formula & space group & case & method & result \\
\hline
intermetallic La2PtAu & Fm-3m & - & r²SCAN+rVV10 & calculated density 11.07 g/cm^3; decomposition energy (negative if stable) 101 meV/atom; E_coh per atom 5.55 eV/atom; DOS at EF 0.87 per eV per atom \\
BN: monolayer hexagonal BN with 2 B and 2 O added, and 1 N removed, structure a323c5 & - & - & our DFT code (PBEsol) & energy change from the start -3.08 eV \\
InCl3 (indium chloride) & C2/m & (001) surface & r²SCAN+rVV10 & E_vac − E_VBM 8.41 eV \\
BaCu2Te2 & Pnma & - & r²SCAN+rVV10 & cell volume per atom 25.3 Å3/atom \\
BiPO4 & Pbcn & - & r²SCAN & r2SCAN high-frequency relative permittivity 4.41 \\
(110) intermetallic MgPt6Ag surface & Fm-3m & - & GGA-PBE & work function φ 4.91 eV \\
Sn knocked out of Ge at +1.5% strain & - & - & PBEsol Born-Oppenheimer dynamics with relativistic knock-on kinematics & minimum electron kinetic energy for displacement (E_min) 338 keV \\
C-doped InP (1×10¹⁵ cm⁻³) under +0.5% strain & - & - & VASP (r²SCAN) & impurity ionization energy 38.2 meV; r.m.s. radius 2.65 nm; carrier freeze-out temperature 72.1 K \\